- ordered ZnGe₀.₅Si₀.₅N₂ [I4̄, No. 82], Ge_Zn defect, Wyckoff position 2a at (0, 0, 0), chemical potentials set by the host's decomposition phases: r2SCAN with HSE06 band edges energy of defect formation with the Fermi level at the gap centre 1.12 eV